Simulation summary

Compound, Case, Theory, Remark, Result
bare W(110) slab, "reaction [C3H2N2]H* + Hf(NMe2)4 → [C3H2N2]Hf(NMe2)3* + HNMe2 (Hf(NMe2)4 = tetrakis(dimethylamido)hafnium) at a full inhibitor layer of imidazole (bound by imidazole → C3H3N2* + ½ H2; 6.1 per nm²), 1.48 nm² periodic slab model", r²SCAN+rVV10, not checked against measurements, transition-state energy (relative to the separated reactants) 0.60 eV; activation barrier (from the adsorbed state) 1.35 eV; reaction energy (from the separated reactants to the adsorbed products) 0.55 eV; reaction energy (from the separated reactants to the separated products) 0.34 eV
amorphous SiO2 with 4.1 OH per nm², "reaction O-H* + Ru(EtCp)2 → O-Ru(EtCp)* + EtCpH (Ru(EtCp)2 = bis(ethylcyclopentadienyl)ruthenium) at a full inhibitor layer of phenol (bound by phenol + OH* → C6H5O* + H2O; 4.1 per nm²), less one molecule per cell,, 1.45 nm² cell", HSE06-D3(BJ)//r²SCAN+rVV10, "not checked against measurements; from a constrained structure, not a true saddle; one patch of a glass that a learned potential made; the slab has a lower form", transition-state energy (relative to the separated reactants) 5.50 eV; activation barrier (from the adsorbed state) 6.43 eV